First-principles data

## tetragonal ScMgNO [P4/mmm, no. 123]
PET-OMAD-S (machine-learned potential) results
shear modulus (Hill average): 141.2 GPa
Young's modulus (Hill average): 336.3 GPa
elastic constant C11: 373.4 GPa
elastic constant C12: 70.14 GPa
elastic constant C13: 101.5 GPa
elastic constant C33: 339.8 GPa

## monoclinic Al3In3N5Sb [Cm, no. 8]
PET-OMAD-S (machine-learned potential) results
shear modulus (Hill average): 45.71 GPa
Young's modulus (Hill average): 121.4 GPa
highest zone-centre vibration of the computed cell: 715.2 cm⁻¹
Poisson's ratio (Hill average): 0.328
longitudinal speed of sound in a polycrystal: 5.587 km/s
transverse speed of sound in a polycrystal: 2.827 km/s